We ran r2SCAN+rVV10 on monoclinic Na2H2P2O7·6H2O (space group C2/c) and found that its elastic constant (C46) is 3.4 GPa.
When Sr2SnSi (space group Amm2) is calculated with r2SCAN meta-GGA, the elastic constant (C44) is 24.0 GPa, the elastic constant (C55) is 25.2 GPa and the elastic constant (C66) is 39.9 GPa.
When monoclinic manganese metasilicate (space group C2/c) is calculated with r2SCAN+U, the elastic constant (C44) is 62.5 GPa, the elastic constant (C55) is 37.4 GPa, the elastic constant (C66) is 49.7 GPa, the elastic constant (C15) is 28.8 GPa, the elastic constant (C25) is 16.9 GPa and the elastic constant (C35) is 28.6 GPa.
When orthorhombic SrNiRh (space group Imma) is calculated with r2SCAN meta-GGA, the elastic constant (C11) is 148 GPa, the elastic constant (C12) is 67.9 GPa, the elastic constant (C13) is 76.6 GPa, the elastic constant (C22) is 157 GPa, the elastic constant (C23) is 70.4 GPa and the elastic constant (C33) is 143 GPa.
When triclinic Er2CuGe4O12 (space group P-1) is calculated with r2SCAN meta-GGA, the elastic constant (C24) is -19.6 GPa, the elastic constant (C25) is -9.3 GPa, the elastic constant (C26) is -3.9 GPa, the elastic constant (C34) is -27.0 GPa, the elastic constant (C35) is -12.2 GPa and the elastic constant (C36) is -40.1 GPa.
When VP5O15 (space group P21/m) is calculated with r2SCAN+rVV10, the elastic constant (C44) is 5.0 GPa, the elastic constant (C55) is 14.6 GPa, the elastic constant (C66) is 27.1 GPa, the elastic constant (C15) is -8.2 GPa, the elastic constant (C25) is -0.5 GPa and the elastic constant (C35) is 7.1 GPa.
When CaNi2O3(O2) (space group Pmmn) is calculated with r2SCAN+U, the elastic constant (C44) is 15.6 GPa, the elastic constant (C55) is 25.9 GPa and the elastic constant (C66) is 58.9 GPa.
We ran r2SCAN meta-GGA on orthorhombic Sc2ZrRh (space group Imm2) and found that its elastic constant (C44) is 50.9 GPa, its elastic constant (C55) is 62.7 GPa and its elastic constant (C66) is 47.2 GPa.
When monoclinic K2Mo2O5(C2O4)2·2H2O (space group P21/c) is calculated with r2SCAN+U+rVV10, the elastic constant (C44) is 11.8 GPa, the elastic constant (C55) is 15.2 GPa, the elastic constant (C66) is 20.1 GPa, the elastic constant (C15) is 9.6 GPa, the elastic constant (C25) is -3.1 GPa and the elastic constant (C35) is 7.5 GPa.
When monoclinic barium bismuthate (space group C2/m) is calculated with r2SCAN meta-GGA, the elastic constant (C46) is -1.7 GPa.
We ran r2SCAN meta-GGA on orthorhombic YScIn2 (space group Pmmm) and found that its elastic constant (C44) is 56.3 GPa, its elastic constant (C55) is 46.1 GPa and its elastic constant (C66) is 52.7 GPa.
When Ca3PtCu (space group Pmmn) is calculated with r2SCAN meta-GGA, the elastic constant (C44) is 0.8 GPa, the elastic constant (C55) is 23.7 GPa and the elastic constant (C66) is 30.9 GPa.